First-principles data

Compound	Case	Method	Remark	Core-level Zr 3d5/2 binding energy (from the vacuum level of the adsorbate-free surface, calibrated to one measured line) [eV]
surface-hydroxylated m-ZrO₂(1̄11) (4.5 OH_br/nm²)	surface Zr atom (bonded to 7 O, and to F of the adsorbate; 1.7 Å below the adsorbate-free surface's top heavy atom) beside intact adsorbed BF3, surface coverage 0.75 nm⁻²	PBEsol ΔSCF on r²SCAN+rVV10 geometries	its lab check passed, but had no case like this; its calibration, in a metal, may not carry over; a bond of the surface opens; less sure for a transition metal in a compound	186.10